Calculated properties

Ca2Co2BC in Imma by OFR2 (remark: doubtful: it includes the strain energy of another functional's geometry) => formation energy referenced to the P4/nmm phases of CaCoC and CaCoB 4.789 meV atom⁻¹